Computed values

Task: estimate the PET-MAD, harmonic, on a structure that the potential relaxed and DFT didn't result for MoSiO5 [P4/n].
Answer: lowest optical phonon at Γ (negative if imaginary) by a learned potential 109 cm⁻¹, highest phonon at Γ without the LO shift by a learned potential 1068 cm⁻¹, lowest phonon among the waves that double the cell (negative if imaginary) by a learned potential 82 cm⁻¹, most imaginary phonon (negative, or 0 if there is none) by a learned potential 0 cm⁻¹, top of the phonon spectrum by a learned potential 1121 cm⁻¹ and mean phonon frequency by a learned potential 459 cm⁻¹

Q: What does PET-MAD, harmonic, on a structure that the potential relaxed and DFT didn't give for ZrAsF [P2]?
A: The lowest optical phonon at Γ (negative if imaginary) by a learned potential is 17 cm⁻¹, the highest phonon at Γ without the LO shift by a learned potential is 589 cm⁻¹, the lowest phonon among the waves that double the cell (negative if imaginary) by a learned potential is -30 cm⁻¹, the most imaginary phonon (negative, or 0 if there is none) by a learned potential is -30 cm⁻¹ and the top of the phonon spectrum by a learned potential is 589 cm⁻¹.

Q: What does a learned potential, harmonic, on a structure that the potential relaxed and DFT didn't give for Be₂SiON₂ [Cmc2₁, No. 36]?
A: The lowest optical phonon at Γ (negative if imaginary) by a learned potential is 258 cm⁻¹, the highest phonon at Γ without the LO shift by a learned potential is 1012 cm⁻¹, the lowest phonon among the waves that double the cell (negative if imaginary) by a learned potential is 135 cm⁻¹, the most imaginary phonon (negative, or 0 if there is none) by a learned potential is 0 cm⁻¹, the top of the phonon spectrum by a learned potential is 1185 cm⁻¹ and the mean phonon frequency by a learned potential is 633 cm⁻¹.

Q: What does PET-MAD, harmonic, on a structure that the potential relaxed and DFT didn't give for Sc3WN5 [P21/m]?
A: The lowest optical phonon at Γ (negative if imaginary) by a learned potential is 83 cm⁻¹, the highest phonon at Γ without the LO shift by a learned potential is 928 cm⁻¹, the lowest phonon among the waves that double the cell (negative if imaginary) by a learned potential is 47 cm⁻¹, the most imaginary phonon (negative, or 0 if there is none) by a learned potential is 0 cm⁻¹, the top of the phonon spectrum by a learned potential is 928 cm⁻¹ and the mean phonon frequency by a learned potential is 393 cm⁻¹.